Simulation summary

1. TiWPt2Al4 [Pmm2]: r2SCAN meta-GGA cell volume per atom 15 Å³/atom